DFT results

PaYRa2O6 (Fm-3m, no. 225)
functional: r2SCAN
theoretical bandgap: 3.89 eV

TaAu2RbSe4 (Ama2, no. 40)
functional: PBE
volume: 31.6 Å³ per atom

AgMn2F5 (Imm2)
functional: a study of an altermagnet's splitting in HSE06 (with r2SCAN+U's k-mesh correction)
remark: from a coarse k-mesh
average altermagnetic spin splitting (HSE06): 0.020 eV

Ti4Ni2Tl (I4/mmm)
functional: r2SCAN+rVV10
magnetization M: 0.00 μB/atom